Calculated properties

* orthorhombic AgLi3Ba4Sb4 (Imm2, No. 44): PET-OMat-S+D3(BJ) (machine-learned potential) E_form -0.9 eV per atom
* rhombohedral TaLaBa2O6 (R-3, No. 148), +1.2% biaxial strain in the (10-10) plane: r²SCAN (remark: without LO-TO splitting) highest Γ-point phonon frequency 776 cm^-1
* trigonal Bi2Ca2Sr (P-3m1, No. 164): HSE computed lowest direct bandgap 1.413 eV
* hexagonal Al5Mg (P-6m2, No. 187): r²SCAN product of resistivity and electron mean free path along the c direction 8.344 10⁻¹⁶ Ω m²
* monoclinic Zr3S3Se2Te (Cm, No. 8), +0.75% biaxial strain in the (001) plane: rVV10 average volume per atom 26 Å3/atom
* orthorhombic yttrium indate: r²SCAN a-axis lattice constant 5.808 angstrom, unit-cell edge length b 8.119 angstrom, c lattice constant 5.484 angstrom, crystal density 6.466 g/cm³, mean nearest-neighbour distance 2.166 angstrom
* tetragonal ordered CaMnSn0.75Ge0.25 (I4mm, No. 107), on the lattice of Sr4Mn4Sn3Ge: HSE net magnetic moment μ 1.6 μB per atom
* trigonal InScYN3 (P3m1, No. 156), -3% biaxial strain in the (0001) plane: r²SCAN average volume per atom 12 Å3/atom
* monoclinic Sn5GeSi3C3 (Cm, No. 8): DFT-LDA DOS near E_F (about ±0.4 eV) 0.097 states/eV per atom
* Mg4TeSe3 (Pm-3m), -2% biaxial strain in the (111) plane: HISS (remark: without LO-TO splitting) highest Γ-point phonon frequency 288 cm^-1
* ThOHF (R-3m): r2SCAN+D4 E_form -3.0 eV per atom
* trigonal ZnNiBaCl6 (P312, No. 149): HSE C44 16.45 GPa, highest spin magnetic moment among all atomic sites 1.710 Bohr magnetons, polycrystalline Poisson's ratio ν (Hill average) 0.333, polycrystalline longitudinal elastic wave velocity v_l 4.047 km s⁻¹, polycrystalline transverse sound velocity 2.025 km s⁻¹, θ_D from elastic constants 227.3 K